Calculated properties

When gaseous Pt(OOH)Cl(CO)2 is calculated with ωB97X-D3(BJ), the permanent dipole moment is 4.86 D.